Simulation summary

YLuSe2F2 (R-3m), +0.8% biaxial strain in the (0001) plane by r2SCAN+D3(BJ) -> mean electron effective mass 0.52 electron masses
Mo<sub>3</sub>WS<sub>6</sub>Se<sub>2</sub> (Pm, monoclinic) by LDA (remark: doubtful) -> mean electron effective mass 0.67 electron masses
rock-salt KBr by WC -> mean electron effective mass 0.38 electron masses [measured: electron mass 0.7 m_e (polaron, cyclotron resonance)]
AlZr2NbO8 (I-4), -3% uniaxial strain along [001], other dimensions held by PBEsol -> mean electron effective mass 1.26 electron masses
Sc<sub>2</sub>Ge<sub>2</sub>Se<sub>5</sub> (P-3m1, trigonal) by LDA -> mean electron effective mass 0.24 electron masses
Zr<sub>3</sub>HfO<sub>8</sub> (I-42m, tetragonal), biaxially strained by +1.5% in the (110) plane by PBEsol -> mean electron effective mass 0.82 electron masses
AlB<sub>3</sub>N<sub>4</sub> (Pm, monoclinic), shear strain of +5.4% between the [100] and [010] directions by GFN1-xTB (tight binding) -> mean electron effective mass 0.59 electron masses
Al<sub>5</sub>P<sub>4</sub>As (Imm2, orthorhombic), -3% [100] uniaxial strain, lateral dimensions fixed by r2SCAN (remark: doubtful) -> mean electron effective mass 0.32 electron masses